formula	symmetry	case	functional	result
B2 InPd	-	Ta_In, 1 out of 16	SevenNet-l3i5 (machine-learned potential)	substitution energy 1.0 eV
BGa2Mn2Y2	C2/m	-	DFT (r2SCAN)	elastic Debye temperature 402.6 K